Calculated properties

AlOF in #62; r²SCAN; calculated minimum vertical gap between the valence and conduction bands 6.59 eV
Th<sub>2</sub>AlH<sub>4</sub> in #140; r²SCAN + spin-orbit coupling (remark: The undoped crystal's own electrons and holes change the coefficient by 10 μV/K or more up to 10²¹ per cm³ at 300 K, up to 10²¹ at 600 K and up to 10²¹ at 900 K, and the second set's often at heavier doping and lower temperature too. Those values hang on the overlap, and on giving electrons and holes the same relaxation time. r2SCAN can close a real gap. HSE06 gives these bands no gap); intrinsic a-axis conductivity per unit relaxation time (σ<sub>a</sub>/τ) at T = 300 K 170 ×10¹⁸ per Ω m s; intrinsic a-axis conductivity per unit relaxation time (σ<sub>a</sub>/τ) at T = 600 K 170 ×10¹⁸ per Ω m s; intrinsic a-axis conductivity per unit relaxation time (σ<sub>a</sub>/τ) at T = 900 K 170 ×10¹⁸ per Ω m s; intrinsic σ/τ along c at 300 K 300 ×10¹⁸ per Ω m s; intrinsic σ/τ along c at 600 K 290 ×10¹⁸ per Ω m s; intrinsic σ/τ along c at 900 K 290 ×10¹⁸ per Ω m s
HoMoO₄F in P2₁/c; r²SCAN; V/N 13.7 Å³ per atom
ZrIrSb in #216; r²SCAN (remark: signs depend on the cell's orientation); piezoelectric constant e<sub>14</sub> -0.25 C/m2
Ba<sub>3</sub>In<sub>2</sub>O<sub>5</sub>Te in #123; r²SCAN; formation energy -2.29 eV/atom
Y<sub>4</sub>Al<sub>2</sub>O<sub>9</sub> in #14, valence-band holes; r²SCAN + spin-orbit coupling (remark: The holes are so heavy that they may hop rather than move in bands, which the calculation assumes); thermoelectric power at 900 K and a carrier density of 1e+18 cm⁻³ 858 uV/K; thermoelectric power at 900 K and a carrier density of 1e+19 cm⁻³ 660 uV/K; thermoelectric power at 900 K and a carrier density of 1e+20 cm⁻³ 462 uV/K; thermoelectric power at 900 K and a carrier density of 1e+21 cm⁻³ 263 uV/K
Ni(NO<sub>3</sub>)<sub>2</sub>·2H<sub>2</sub>O in #14; r²SCAN+U+rVV10; average second-order on-site IFC of Ni atoms 215 N/m; average second-order on-site IFC of N atoms 942 N/m; average second-order on-site IFC of H atoms 280 N/m; average second-order on-site IFC of O atoms 450 N/m
EuCl<sub>3</sub> in #11; r²SCAN+rVV10; root-mean-square displacement of Eu along one axis at 0 K 0.039 angstrom; root-mean-square displacement of Cl along one axis at 0 K 0.057 angstrom
LiBaBi in P63/mmc, at 600 K; r²SCAN+rVV10; phonon frequency below which 50% of the heat is carried for a grain size of 100 nm 45 cm-1; phonon frequency below which 90% of the heat is carried for a grain size of 100 nm 71 cm-1
skutterudite IrP<sub>3</sub> in #204, n-type carriers; HSE06 + spin-orbit coupling; thermoelectric power at 300 K and a carrier density of 1e+18 cm⁻³ -638 uV/K; thermoelectric power at 300 K and a carrier density of 1e+19 cm⁻³ -440 uV/K; thermoelectric power at 300 K and a carrier density of 1e+20 cm⁻³ -247 uV/K; thermoelectric power at 300 K and a carrier density of 1e+21 cm⁻³ -80 uV/K
α-K<sub>2</sub>Te<sub>2</sub>; r²SCAN+rVV10; K c-axis RMS displacement at 298 K 0.180 angstrom; root mean square atomic displacement (K, ⊥ c, 298 K) 0.167 angstrom; Te c-axis RMS displacement at 298 K 0.137 angstrom; root mean square atomic displacement (Te, ⊥ c, 298 K) 0.185 angstrom
Tl<sub>2</sub>VBr<sub>2</sub>Cl<sub>4</sub> in #12; r²SCAN+U+rVV10; phonon free energy at 50 K 22 meV atom⁻¹; phonon free energy at 100 K 13 meV atom⁻¹; phonon free energy at 200 K -17 meV atom⁻¹; phonon free energy at 298 K -58 meV atom⁻¹; phonon free energy at 600 K -228 meV atom⁻¹; phonon free energy at 1000 K -514 meV atom⁻¹
La2Ti4O11 in C2/c, at 300 K; r²SCAN; cubic anharmonic force as a percentage of the harmonic force at classical thermal displacements 14; 100 × τ<sub>4ph</sub>⁻¹/τ<sub>total</sub>⁻¹ for heat-carrying modes 9; coherence contribution to lattice thermal conductivity in percent 26
K<sub>3</sub>As in #194, n-type carriers; HSE06 + spin-orbit coupling; thermoelectric power at 300 K and a carrier density of 1e+18 cm⁻³ -260 uV/K; thermoelectric power at 300 K and a carrier density of 1e+19 cm⁻³ -100 uV/K; thermoelectric power at 300 K and a carrier density of 1e+20 cm⁻³ -29 uV/K
Li<sub>4</sub>Ca<sub>2</sub>MgSi<sub>2</sub>N<sub>6</sub> in #12; r²SCAN; rms vibrational amplitude of N in the a direction at 298 K 0.074 angstrom; r.m.s. amplitude of vibration of nitrogen parallel to the b axis at 298 K 0.068 angstrom; N c-axis RMS displacement at 298 K 0.071 angstrom
CaCrO<sub>3</sub> in #62; r²SCAN+U and PBEsol+U; high-frequency dielectric constant 11.1; ionic contribution to the dielectric constant 35.2; refraction index 3.34; birefringence magnitude 0.491; below-gap reflectance 0.290; electronic polarizability 9.66 Å³ per formula unit
FeInTeO6 in P42nm, at 600 K; r²SCAN+U; phonon frequency below which 50% of the heat is carried for a grain size of 100 nm 92 cm-1; phonon frequency below which 90% of the heat is carried for a grain size of 100 nm 219 cm-1
tetragonal SrZrO<sub>3</sub>; r²SCAN (remark: has imaginary modes); most negative vibrational frequency of the lattice -84 cm-1; ω<sub>max</sub> 808 cm-1
CrFeP in #62; r²SCAN; root-mean-square displacement of Cr along one axis at 298 K 0.061 angstrom; root-mean-square displacement of Fe along one axis at 298 K 0.051 angstrom; root-mean-square displacement of P along one axis at 298 K 0.055 angstrom
CdZn2Te3 in Cc; r²SCAN+rVV10; average phonon frequency of the Cd atoms 98 cm-1; average phonon frequency of the Zn atoms 137 cm-1; average phonon frequency of the Te atoms 114 cm-1
Rb<sub>2</sub>Li<sub>14</sub>Pb<sub>3</sub>O<sub>14</sub> in #71; r²SCAN; average second-order on-site IFC of Rb atoms 35 N/m; average second-order on-site IFC of Li atoms 87 N/m; average second-order on-site IFC of Pb atoms 355 N/m; average second-order on-site IFC of O atoms 149 N/m
ordered CdSnSb<sub>1.5</sub>P<sub>0.5</sub> in #5, absolute temperature 600 K; r²SCAN+rVV10; frequency at 50% cumulative lattice thermal conductivity 22 cm-1; frequency at 90% cumulative lattice thermal conductivity 71 cm-1
Zn<sub>2</sub>AlO<sub>2</sub>N in #36, n-type carriers; HSE06 + spin-orbit coupling; max. power factor/τ (T = 300 K) 2.2 ×10¹⁰ W/(m K² s); max. power factor/τ (T = 600 K) 6.1 ×10¹⁰ W/(m K² s); max. power factor/τ (T = 900 K) 11 ×10¹⁰ W/(m K² s)
rock-salt AlN; r²SCAN; average phonon frequency of the Al atoms 400 cm-1; average phonon frequency of the N atoms 600 cm-1